Q: What does r²SCAN give for a neutral native W interstitial in ordered W₀.₅Mo₀.₅O₃ (Pc) (32-atom cell, from the pure elements)?
A: The defect formation energy is -0.27 eV.

Task: estimate the PBE result for a neutral missing P atom in marcasite-type FeP₂ (Pnnm) (24-atom cell, P-rich).
Answer: defect formation energy 3.26 eV

Task: estimate the PBEsol result for a neutral missing P atom (next to 4 In) in ordered In₀.₇₅Ga₀.₂₅P₀.₇₅As₀.₂₅ (R3m) (32-atom cell, from the pure elements).
Answer: defect formation energy 2.23 eV

Q: What does r²SCAN give for a neutral H interstitial in MgGa3 (P63/mmc) (24-atom cell, Mg-rich) (remark: doubtful)?
A: The defect formation energy is 0.58 eV.

Task: estimate the r²SCAN result for a neutral missing Al atom (next to 3 As and 1 P) in Al₃PAs₂ (Imm2) (54-atom cell, from the pure elements) (remark: doubtful).
Answer: defect formation energy 4.67 eV

Q: What does PET-OMAD-S (machine-learned potential) give for a neutral Cd-on-Mg antisite defect in ordered Mg₀.₂₅Cd₀.₂₅Hg₀.₂₅Zn₀.₂₅Te (I4̄) (32-atom cell, from the pure elements)?
A: The defect formation energy is 0.85 eV.

Task: estimate the r²SCAN result for a neutral missing In atom in Cu3Au-type La₃In (32-atom cell, In-rich) (remark: doubtful).
Answer: defect formation energy 3.27 eV

Task: estimate the PBE result for a neutral Al-on-Ga antisite (site 2 of 3) in Ga7AlP2As6 (R3) (32-atom cell, from the pure elements) (remark: doubtful: it includes the strain energy of another functional's geometry).
Answer: defect formation energy -0.31 eV

Q: What does PBE give for a neutral missing N atom (site 5 of 8) in ordered Ge₀.₅Si₂.₅N₄ (Pm) (28-atom cell, from the pure elements) (remark: doubtful: it includes the strain energy of another functional's geometry)?
A: The defect formation energy is 5.46 eV.

Task: estimate the LAK result for a neutral O interstitial defect in MgSi₂ (R3̄m) (48-atom cell, Mg-rich) (remark: doubtful: it includes the strain energy of another functional's geometry).
Answer: defect formation energy -4.65 eV

Task: estimate the PW91 result for a neutral Sn-on-Si antisite defect (site 3 of 3) in ordered Sn₀.₅Si₀.₅C (P3m1) (36-atom cell, from the pure elements) (remark: doubtful: it includes the strain energy of another functional's geometry).
Answer: defect formation energy 1.71 eV

Task: estimate the optB88-vdW result for a neutral In-on-Al antisite defect (next to 2 As and 2 Sb) in ordered In₀.₆Al₀.₄As₀.₄Sb₀.₆ (Imm2) (30-atom cell, from the pure elements) (remark: doubtful: it includes the strain energy of another functional's geometry).
Answer: defect formation energy 0.48 eV

Task: estimate the PBE+rVV10L result for a neutral Se-on-W antisite defect in ordered W₀.₅Mo₀.₅Se₂ (P6̄m2) (24-atom cell, from the pure elements) (remark: doubtful: it includes the strain energy of another functional's geometry).
Answer: defect formation energy 4.92 eV

Task: estimate the PBEsol result for a neutral missing O atom (site 3 of 6) in ordered Hf₀.₇₅Zr₀.₂₅O₂ (Pmm2) (24-atom cell, from the pure elements).
Answer: defect formation energy 6.07 eV

Task: estimate the PET-OMAD-S (machine-learned potential) result for a neutral Zr vacancy in HfZrTiN3 (Imm2) (30-atom cell, from the pure elements).
Answer: defect formation energy 3.09 eV

Q: What does RPBE give for a neutral C interstitial defect in Fe₃CoB₄ (Amm2) (24-atom cell, from the pure elements) (remark: doubtful: it includes the strain energy of another functional's geometry)?
A: The defect formation energy is 3.66 eV.

Task: estimate the LDA result for a neutral missing Ba atom in Ba₂BiTaO₆ (I4/m) (30-atom cell, from the pure elements) (remark: doubtful: it includes the strain energy of another functional's geometry).
Answer: defect formation energy 7.31 eV

Task: estimate the r²SCAN result for a neutral La-on-Zn antisite in La2Pd2ZnSn (Pc) (24-atom cell, from the pure elements) (remark: doubtful: it includes the strain energy of another functional's geometry).
Answer: defect formation energy 1.06 eV

Task: estimate the PBE result for a neutral missing O atom (site 6 of 10) in In₄AsPO₁₀ (P1) (32-atom cell, from the pure elements).
Answer: defect formation energy 4.12 eV

Task: estimate the rev-vdW-DF2 result for a neutral missing H atom (site 1 of 2) in Mg₃H₄O₅ (P3̄m1) (48-atom cell, from the pure elements).
Answer: defect formation energy 2.69 eV

Q: What does PET-MAD-S 1.6 (machine-learned potential) give for a neutral Li interstitial defect in TaSiC₂ (P6₃mc) (32-atom cell, from the pure elements)?
A: The defect formation energy is 0.77 eV.

Task: estimate the PBE+D3(BJ) result for a neutral Te interstitial in LaGaTe3 (P3m1) (35-atom cell, from the pure elements).
Answer: defect formation energy 0.71 eV

Q: What does PBE give for a neutral missing O atom (next to 2 Ge and 1 Ti) in TiGeO₄ (Cmmm) (24-atom cell, from the pure elements)?
A: The defect formation energy is 4.00 eV.

Q: What does PBE give for a neutral Te vacancy in wurtzite CdTe (P63mc) (36-atom cell, Te-rich) (remark: doubtful)?
A: The defect formation energy is 2.39 eV.

Q: What does PBEsol give for a neutral missing Sb atom (site 1 of 3) in Al₂SbBi (Pm) (24-atom cell, from the pure elements)?
A: The defect formation energy is 3.10 eV.

Task: estimate the PBEsol result for a neutral missing Ge atom in WGe₂ (I4/mmm) (27-atom cell, W-rich).
Answer: defect formation energy 1.52 eV

Q: What does PBEsol give for a neutral missing O atom (next to 1 Hf and 1 Zr) in ordered Hf₀.₂₅Zr₀.₇₅O₂ (I4̄2m) (24-atom cell, from the pure elements)?
A: The defect formation energy is 6.11 eV.

Q: What does r2SCAN+rVV10 give for a neutral missing N atom (next to 4 Hf and 2 Zr) in ordered Hf₀.₈Zr₀.₂N (I4/m) (30-atom cell, from the pure elements) (remark: doubtful: it includes the strain energy of another functional's geometry)?
A: The defect formation energy is 3.73 eV.

Task: estimate the PET-OMat-S (machine-learned potential) result for a neutral Te-on-Se antisite defect (site 3 of 6) in ordered W₀.₂₅Mo₀.₇₅Se₁.₅Te₀.₅ (P3m1) (36-atom cell, from the pure elements) (remark: doubtful: it includes the strain energy of another functional's geometry).
Answer: defect formation energy 0.70 eV

Task: estimate the PET-OMat-S (machine-learned potential) result for a neutral Sn vacancy in Si2GeSn (P3m1) (36-atom cell, from the pure elements).
Answer: defect formation energy 1.49 eV

Q: What does PBEsol give for a neutral missing Ga atom (site 4 of 4) in InGa₄AlN₆ (Cm) (36-atom cell, from the pure elements) (remark: doubtful: it includes the strain energy of another functional's geometry)?
A: The defect formation energy is 7.70 eV.

Q: What does r²SCAN give for a neutral Sc-on-In antisite in ScInO3 (P63/mmc) (30-atom cell, from the pure elements)?
A: The defect formation energy is -4.64 eV.